Compound  Theory  Remark  Result
silylation channel of the gas-phase InF₃ + Si₂Cl₆ reaction leading to In(SiCl₃)F₂ + SiCl₃F  PBE0-D3(BJ)//ωB97X-D3(BJ)  not checked against measurements  heat of reaction ΔH at 298 K -138.2 kJ/mol
gas-phase protolysis NbH3Cp2 + HI → NbH2Cp2I + H2  ωB97M-V//ωB97X-D3(BJ)  this method missed its lab check on transition metals' reaction enthalpies  heat of reaction ΔH at 298 K -89.9 kJ/mol; reaction free energy ΔG at 100 °C and 1 bar -77.3 kJ/mol; reaction free energy ΔG at 200 °C and 1 bar -73.8 kJ/mol; reaction free energy ΔG at 300 °C and 1 bar -70.4 kJ/mol; reaction free energy ΔG at 400 °C and 1 bar -67.0 kJ/mol